Task: estimate the LAK on r2SCAN geometries result for Mo-doped MgZnO2 (Pmc2₁) with 3.12% of the Zn sites replaced by Mo (6.6×10²⁰ cm⁻³) (ordered alloy, periodic array of neutral dopants, at the undoped r2SCAN lattice, site symmetry 1, no spin-orbit coupling) (remark: not checked against measurements; another form is close in energy, and other methods may prefer it).
Answer: magnetic moment per dopant atom 3 Bohr magnetons, magnetic moment of the molybdenum atom 2.37 Bohr magnetons and spin magnetic moment on the atoms coordinating Mo 0.25 Bohr magnetons

Q: What does r2SCAN meta-GGA give for H interstitial near the Si3N4–Si(111) interface (0.8 Å deep in the amorphous Si3N4 measured from interface #2, number of bonds: 1 to N for charge +1 e, 1 to Si for charge -1 e) (remark: one site in one model; the H stays a proton, with its electrons on the stack's own atoms; the same calculation in HSE06 missed its lab check)?
A: The E_t − E_v (+1/0), Si is 0.27 eV and the E_t − E_v (0/-1), Si is 0.50 eV.

Task: estimate the r2SCAN+rVV10 with HSE06 band edges result for a Cu_i center in ordered GeSe0.25S0.75 [P-1, #2] (chemically ordered alloy) (remark: a lower state may be missing).
Answer: maximum stable charge state 1 e and lowest charge state that is stable -1 e

Task: estimate the HSE06 ΔSCF result for an O atom (bonded to 3 Hf at 2.03 to 2.18 Å; 3.8 Å from the defect's centre; 3.9 Å into the amorphous HfO2 from the interface) at an O vacancy (charge -2; 0.5 Å into the amorphous HfO2 from the interface) in a stack of amorphous HfO2 on an amorphous Al2O3 substrate (remark: atoms' shifts narrowly missed their lab check; one small model of the interface; includes a wider rearrangement of the stack).
Answer: O 1s BE shift vs. the same atom without the defect -0.89 eV

Task: estimate the transition-state theory on RPBE with r2SCAN+rVV10's prefactor result for Nb adatom at a close-packed W(110) step (remark: the same calculation in r2SCAN+rVV10 missed its lab check on barriers; the prefactor is assumed, and may be tenfold off).
Answer: k_ex,down per path (T = 25 °C) 2.2e-11 s⁻¹, k_ex,down per path (T = 100 °C) 8.7e-07 s⁻¹, k_ex,down per path (T = 250 °C) 0.16 s⁻¹ and k_ex,down per path (T = 400 °C) 130 s⁻¹

Q: What does r2SCAN meta-GGA give for S substituting for Ti at the coincidence interface of C54 TiSi2(001) with N-terminated wurtzite AlN(000-1) (one solute in every 0.79 nm², 4:9 surface cells coincident, 0.1° twist, AlN lattice strained by 2.5% and 1.9%, axes ordered from a (shortest) to c (longest)) (remark: not checked against measurements; an idealized interface, with no sites tried inside the AlN; the solute relaxes over 1 Å off that site)?
A: The lowest segregation energy, referenced to a substitutional site in bulk TiSi2 (negative values favour segregation) is -2.44 eV.

Q: What does HSE06 on r2SCAN geometries give for an O atom (bonded to 3 Ga at 1.87 to 1.93 Å) in amorphous oxide of Ga and Zn in the atomic ratio 1:5 (no defects, quench #7) (remark: such values missed their lab check; a learned potential made the glass)?
A: The ¹⁷O NMR quadrupolar coupling parameter C_Q is 4.81 MHz.

Q: What does PBEsol on HSE06 geometries give for Pt on Al's site in alpha-Al2O3 [R-3c] (charge 0, spin 1/2, about C1 symmetry, nucleus: Pt with 6 O at 2.00 to 2.19 Å, part of the defect and with the most spin)?
A: The net spin within the atom's Voronoi cell is 0.571 electrons.

Task: estimate the optB88-vdW//rev-vdW-DF2 result for MoBr4 adsorbed on a silicon-terminated Mo3Si(110) slab precovered with 7.4 chlorine atoms per nm² (in-plane cell area 1.35 nm²) (remark: the same calculation in rev-vdW-DF2 missed its lab check on clean surfaces; the layer rearranges into a higher form than its reference, and a lower one may exist).
Answer: adsorption energy (negative values indicate binding) -1.03 eV

Task: estimate the HSE06 hybrid DFT result for the (Al_Si + Sn_Si) complex in low quartz (O2Si) (charge 0, spin 1/2, about C1 symmetry, nucleus: Al with 4 O at 1.69 to 1.82 Å, part of the defect, 1.82 Å from the atom with the most spin) (remark: HSE06, which gave the structure, may spread the hole too far).
Answer: ²⁷Al quadrupolar coupling constant 15.8 MHz, quadrupolar asymmetry parameter η_Q 0.47, net spin within the atom's Voronoi cell -0.013 electrons, s-projected spin magnetization within the atom's PAW sphere -0.003 electrons, N_p↑ − N_p↓ in the atom's PAW sphere -0.007 electrons and d-orbital spin population in the atom's PAW sphere -0.004 electrons

Q: What does HSE06 ΔSCF on r2SCAN+rVV10 geometries give for a surface O atom (bonded to O and 3 La; 2.6 Å below the adsorbate-free surface's top heavy atom) beside reacted Cl2 (split into 2 × Cl (on La)) on hydroxyl-covered hexagonal La2O3(0001) bearing 10.0 OH groups per square nanometer (θ = 0.83 nm⁻²) (remark: its lab check passed, but had no case like this; one of several forms of this termination; the surface is metastable, as it has a lower form; other products may be lower; a little less sure, as it converged slowly)?
A: The E_B(O 1s) (adsorbate-free surface E_vac = 0, calibrated to one experimental line) is 534.90 eV.

Q: What does rev-vdW-DF2 give for an ordered monolayer of the sulfonic acid C10H5F17O3S (R-SO3H → RSO3* + H*, R = 1H,1H,2H,2H-perfluorodecyl, H* on a surface anion) on bare monoclinic ZrO2(-111) (2.25 molecules per nm², 1 per cell) (remark: this kind of calculation missed its lab check; such changes were mostly too negative)?
A: The work function shift relative to the uncoated surface, from the vacuum potential step in the absence of band bending is -0.09 eV.

Q: What does r2SCAN-D4/SMD//B3LYP-D4 give for scission of the Hf–O linkage in Hf(OH)3–OTi(OH)3 (cluster representing doped or mixed HfO2) by HF in the presence of H3O⁺ in water (route starting with metal binding of the new group, in 1 M pre-associated etchant with 3 extra explicit solvent waters) (remark: this method missed its lab check; the change with temperature is unreliable; the metal has fewer neighbors than in many solids, so may react far more easily than its film; the metal may hold too few waters; ωB97M-V's barriers on metals are below measured ones; forms with a further bridge, which can be much lower, were left out)?
A: The log10 k (Eyring, per bond, k in s⁻¹, 80 °C, 1 M preassociated etchant) is 3.6.

Task: estimate the r2SCAN-D4/SMD//B3LYP-D4 with no outer waters and a literature proton hydration energy result for the aqueous equilibrium [ScCl2(H2O)5]⁺ ⇌ [ScCl2(OH)(H2O)3] + H2O + H⁺ (remark: the same calculation in ωB97M-V/SMD missed its lab check; the method's mean absolute error on like measurements is 4.0 log units).
Answer: −log K_a at 25 °C 0.2

Task: estimate the harmonic transition-state theory on r2SCAN+rVV10//rev-vdW-DF2 result for the reaction Mo(CH2CHCH2)Cp(CO)2* + H* → Mo(CH2CHCH2)(CO)2* + CpH* on Mo(111) (remark: the same calculation in rev-vdW-DF2 missed its lab check on barriers; the path may rise further; the barrier may be far too high, as the path may not begin at the reactant's lowest pose; only an estimate, as no saddle converged).
Answer: log10 of the forward rate constant in s⁻¹ at 200 °C, per site at unit coverages -7.8, log10 of the forward rate constant in s⁻¹ at 300 °C, per site at unit coverages -4.1, log10 of the forward rate constant in s⁻¹ at 400 °C, per site at unit coverages -1.5 and log10 of the backward rate constant in site⁻¹ s⁻¹ at 300 °C and unit coverages -6.6

Task: estimate the r2SCAN meta-GGA result for V_O–F complex near the a-HfO2/a-SiO2 interface (0.8 Å into the a-SiO2 from interface 1) (remark: one site in one model; not checked against measurements).
Answer: energy gain on capture of a free F atom (positive if bound) without change of the charge state +1 6.52 eV, dissociation energy for release of a free F atom, E_F at midgap of a-HfO2 5.05 eV and E_bind of F (isolated-atom reference, positive = stable against loss of the atom), E_F at the amorphous HfO2 CBM 2.83 eV

Task: estimate the r2SCAN+rVV10 result for a t-Hf0.5Zr0.5O2 (110) slab in vacuum (P42/nmc, 6 cation layers) (1 H2O adsorbed on each side of the slab per 26 Å² cell, Hf and Zr on alternating planes, indexed to a 3.6 × 3.6 × 5.2 Å bulk cell) (remark: not checked against measurements; the bare film is only metastable; it may have no barrier to the lower form; sensitive to the arrangement of H; only metastable).
Answer: shift in bulk-based ionization potential from the bare-slab value (averaged over both surfaces) -0.98 eV

Task: estimate the HSE06-D3(BJ)//r2SCAN+rVV10 result for the ligand transfer F* + SiF2Cl2 → Cl* + SiF3Cl, which hands Cl to a top La atom (originally bonded to 9 F) on LaF3 (0001) (surface area of 1.33 nm² per cell) (remark: not checked against measurements; other bonds change too).
Answer: overall reaction energy, separated reactants to separated products -0.78 eV, final-state energy before desorption, relative to the separated reactants -1.28 eV and desorption energy (E_des) of the gas-phase product 0.50 eV

Task: estimate the r2SCAN meta-GGA result for a Zn atom (bonded to 4 O; 2.98 Å from the defect) at interstitial H (charge -1; as a hydroxyl; nearest metals Ga at 2.4 Å, Ga at 2.6 Å, Ga at 2.9 Å, Zn at 3.0 Å and Ga at 3.1 Å) in amorphous Ga-Zn oxide (Ga:Zn = 2:1) (remark: not checked against measurements; a learned potential made the glass; metals trap two of the electrons; without the cell's charged background, about 0.2 eV higher per unit of positive charge; with the core hole its sign may differ).
Answer: ΔE_B(Zn 1s, initial state) with respect to the pristine-film Zn average -0.07 eV and Zn 1s binding energy shift without final-state effects, relative to the same atom in the absence of the defect 0.00 eV

Task: estimate the r2SCAN+rVV10//rev-vdW-DF2 result for (CH3)3CNH2 on the methylcyclopentadienyl-modified Ru(0001) slab (initial MeCp surface density 1.9 per nm²) (in-plane cell area 1.59 nm²) (remark: the same calculation in rev-vdW-DF2 missed its lab check on clean surfaces).
Answer: adsorption energy (negative values indicate binding) -1.27 eV

Q: What does r2SCAN meta-GGA give for an O atom (bonded to 2 In and 1 Ga; 2.87 Å from the defect) at an O vacancy holding one H (charge +1; as H on metal; the missing O was bonded to 4 In; nearest metals In at 2.2 Å, In at 2.4 Å, In at 2.6 Å, In at 2.7 Å and Ga at 2.9 Å) in amorphous In-Ga oxide (In:Ga = 3:1) (remark: such values missed their lab check; a learned potential made the glass)?
A: The ¹⁷O NMR quadrupolar coupling parameter C_Q is 5.82 MHz and the η_Q is 0.60.

Task: estimate the r2SCAN meta-GGA result for an O atom (bonded to 1 In and 2 Ga; 3.91 Å from the defect) at an O vacancy (charge +2; the missing O was bonded to 2 In, 1 Ga and 1 Zn; nearest metals Ga at 2.0 Å, In at 2.1 Å, Zn at 2.2 Å, In at 2.2 Å and In at 3.4 Å) in amorphous In-Ga-Zn-O (In:Ga:Zn = 3:2:1) (remark: not checked against measurements; a learned potential made the glass; without the cell's charged background, about 0.2 eV higher per unit of positive charge; with the core hole its sign may differ).
Answer: ΔE_B(O 1s, initial state) with respect to the pristine-film O average -0.15 eV and O 1s binding energy shift without final-state effects, relative to the same atom in the absence of the defect 0.03 eV

Task: estimate the r2SCAN+rVV10//rev-vdW-DF2 result for Ni(C7H18P2)2 (solid, SMILES for C7H18P2: CP(C)CCCP(C)C) (C2/c molecular crystal with 2 formula units in the primitive unit cell) (remark: the same calculation in rev-vdW-DF2 missed its lab check on differences between like compounds).
Answer: static sublimation energy without vibrational contributions 119.8 kJ/mol and sublimation enthalpy at 298 K, estimated as the static lattice energy magnitude minus 2RT 114.8 kJ/mol

Task: estimate the r2SCAN meta-GGA result for He trapped at a vacancy of Ti in Ti5Si3 [P63/mcm] (the lowest of the inequivalent Ti sites, He next to 8 Ti and 6 Si) (remark: not checked against measurements).
Answer: interstitial He–vacancy binding energy without zero-point correction (positive = attractive) 0.86 eV and ZPE-corrected binding energy of interstitial helium to the vacancy (positive for attraction) 0.85 eV

Task: estimate the r2SCAN+rVV10 result for the reaction Si-OH + HBr → Si-Br + H2O of one molecule with one Si-OH bond in OH-containing amorphous SiO2 (OH/Si molar ratio 1/6, cell composition Si36O75H6) (at one 1.61 Å bond picked as typical, with the attacked Si bonded to 4 O, and the leaving O to 1 H and 1 Si at an angle of 125° to the bond, at the transition state) (remark: the glass is a bond-switching model; a higher saddle may lie on the way).
Answer: internuclear distance r between the attacked silicon and the leaving oxygen 1.78 Å, distance between the attacked Si and the Br of the molecule 2.52 Å, separation of the migrating hydrogen from the molecule-derived bromine 2.66 Å and O···H distance (leaving atom to transferred atom) 0.98 Å

Q: What does RPBE ΔSCF on r2SCAN+rVV10 geometries give for a Mo atom (in Cl4MoO; bonded to O and 4 Cl, and to N and 2 Ta of the surface) of reacted MoOCl4 (split into Cl4Mo (on N and Ta) and O (on Ta)) on distorted form of the adsorbate-free c-TaN(100) surface (θ = 0.65 nm⁻²) (remark: its lab check passed, but had no case like this; the thin slab distorts; the surface is metastable, as it has a lower form; the slab is probably too thin, so it may be 0.4 eV off; its calibration, in a metal, may not carry over; other products may be lower; less sure for a transition metal in a compound)?
A: The BE(Mo 3d5/2) relative to the Fermi edge with single-line experimental calibration is 228.42 eV.

Q: What does ωB97M-V/SMD//B3LYP-D4 give for the second intermediate in the aqueous cleavage of the Ge-O bond of Ge(GeH3)2(OH)-OGeH3 (a cluster model of germanium's native oxide) by H2O2 (keeping its O-O bond) (3 further explicit waters, etchant at 1 mol/L, associative path; at this point: adduct)?
A: The Wiberg bond index of the Ge–O bond to the leaving group is 0.52, the intrinsic atomic orbital (IAO) charge on the Ge center is 0.89 e and the q_IAO(leaving O) is -0.95 e.

Task: estimate the r2SCAN with half a core hole result for an O atom (neighbours Zn at 2.04 Å (which has 5 O), In at 2.08 Å (5 O), In at 2.14 Å (6 O), Zn at 2.22 Å (5 O)) in amorphous oxide of In and Zn in the atomic ratio 2:1 (non-defective cell, melt-quench realization 1, spectrum broadened by 1 eV, photon energies calibrated using the experimental ZnO peak) (remark: such values missed their lab check; a learned potential made the glass).
Answer: photon energy of the 5th of 5 absorption maxima at the oxygen K edge 544.2 eV

Task: estimate the HISS result for H interstitial in amorphous In-W-O (In:W = 14:1) (156-atom supercell, sample 6) (remark: a learned potential made the glass; the activation energy is too high, to judge by measurements on In-Ga-Zn oxides).
Answer: E_m (long-range, from the deepest site), q = +1 1.58 eV

Task: estimate the PBEsol + non-self-consistent spin-orbit coupling on rescaled r2SCAN geometries result for a suspended (111)-oriented film, 0.43 nm in thickness, of Rh-Al compound RhAl [Pm-3m, #221] (thickness 5 atomic layers, two Al-terminated surfaces, T = 300 K, I ∥ [1-21]) (remark: not checked against measurements).
Answer: ballistic conductance per unit width 3.27 G₀/nm, area-specific ballistic conductance G_bal/A 0.590 ×10¹⁵ S/m², area-normalized ballistic conductance relative to bulk 1.35 and CRTA conductivity divided by the bulk value at identical τ 0.789

Q: What does rev-vdW-DF2 give for BOC(CH3)(CHC(CH3)(O))* → acac* + B* on the Pt(111) surface (acac: acetylacetonate) (remark: this method missed its lab check)?
A: The transition-state energy relative to the adsorbed reactant is 1.71 eV.

Task: estimate the PBEsol ΔSCF on r2SCAN+rVV10 geometries result for a surface Zn atom (bonded to 2 F and O, and to F of the adsorbate; 1.2 Å below the adsorbate-free surface's top heavy atom; one of 2 alike) beside reacted ClF3 (split into ClF2 (on O and Zn) and F (on Zn)) on fluorinated w-ZnO(10-10), 11.9 F nm⁻² (θ = 0.75 nm⁻²) (remark: its lab check passed, but had no case like this; the surface is metastable, as it has a lower form; other products may be lower).
Answer: Zn 2p3/2 binding energy shift relative to the substrate peak 0.65 eV